Calculated properties

r2SCAN+rVV10 gives HfCoPdSn in F-43m a formation energy of -0.49 eV/atom. r2SCAN predicts that Ti4FeC5 in I4/m has a formation energy of -0.60 eV/atom. r2SCAN+rVV10 gives NiSe4 in C2/m a formation energy of 0.04 eV/atom. r2SCAN+U predicts that Ti2WO6 in P2/m has a formation energy of -2.85 eV/atom. r2SCAN+U gives IrVO3 in P21 a formation energy of -1.69 eV/atom. r2SCAN+rVV10 gives Ta2SiO7 in P2 a formation energy of -3.09 eV/atom. r2SCAN predicts that scandium thiophosphate in P21/c has a formation energy of -1.07 eV/atom. r2SCAN+rVV10 gives MoH2F8 in Cmc21 a formation energy of -2.32 eV/atom.